DFT results

Calculations on h-BN (space group P63/mmc) (-4.5% biaxial strain in the (0001) plane) with rev-vdW-DF2 (remark: doubtful) yield a directionally averaged hole effective mass (harmonic mean) of 0.931 m_e.